{"compound": "β-Si₃N₄ (0001) surface without adsorbates", "system": "N atom (bonded to 2 C and Sn, and to Si of the surface; one of 2 alike) of intact adsorbed Sn(NMe2)4, θ = 0.67 nm⁻²", "method": "r2SCAN+rVV10", "remark": "the surface is metastable, as it has a lower form", "shortest N–C bond [Å]": 1.49, "length of the longest nitrogen–carbon bond [Å]": 1.50, "N–Sn bond length [Å]": 2.34, "N–Si bond length to the surface [Å]": 1.84, "vertical offset Δz from the highest non-H atom of the pre-adsorption surface [Å]": 1.4}
{"compound": "monoclinic ZrO₂(-111) hydroxylated to 4.5 bridged OH groups/nm²", "system": "N atom (in C4H12HfN2; bonded to 2 C and Hf, and to Zr of the surface) of the adsorbed product of the step O-H* + O-Hf(NMe2)3* → (O)2Hf(NMe2)2* + HNMe2 (earlier: Hf(NMe2)4 binds at O-H and loses NMe2 as HNMe2), θ = 0.75 nm⁻²", "method": "r2SCAN+rVV10", "remark": "the product may have lower forms", "shortest N–C bond [Å]": 1.46, "length of the longest nitrogen–carbon bond [Å]": 1.47, "N–Hf bond length [Å]": 2.20, "N–Zr bond length to the surface [Å]": 2.40, "vertical offset Δz from the highest non-H atom of the pre-adsorption surface [Å]": 1.1}
{"compound": "hydroxylated monoclinic HfO₂(-111) surface (2.3 terminal OH/nm², 2.3 bridging OH/nm²)", "system": "N atom (bonded to 2 C and Mo, and to Hf of the surface; one of 2 alike) of intact adsorbed Mo(NtBu)2(NMe2)2, θ = 0.57 nm⁻²", "method": "r2SCAN+rVV10", "shortest N–C bond [Å]": 1.46, "length of the longest nitrogen–carbon bond [Å]": 1.47, "N–Mo bond length [Å]": 2.13, "N–Hf bond length to the surface [Å]": 2.48, "vertical offset Δz from the highest non-H atom of the pre-adsorption surface [Å]": 0.7}